Calculated properties

We ran PBEsol+DMFT on TiAu$_2$Ga (P4/mmm) and found that its largest lasting moment of a d shell in the paramagnet is 0.518 μB, its largest instantaneous moment of a d shell is 1.693 μB and its mass enhancement of the quasiparticles is 1.427. When FePt$_2$Zn (P4/mmm) ((001)-plane biaxial strain: +1.2%) is calculated with PBEsol+DMFT, the largest lasting moment of a d shell in the paramagnet is 2.753 μB and the largest instantaneous moment of a d shell is 2.922 μB. When ScRh (P4/mmm) is calculated with PBEsol+DMFT, the largest lasting moment of a d shell in the paramagnet is 0.044 μB, the largest instantaneous moment of a d shell is 1.175 μB and the mass enhancement of the quasiparticles is 1.057. When C$_{14}$H$_8$Fe$_2$N$_6$O$_4$S$_4$ (P-1) (at 8 gigapascals) is calculated with PBEsol+DMFT, the largest lasting moment of a d shell in the paramagnet is 1.205 μB and the largest instantaneous moment of a d shell is 2.015 μB.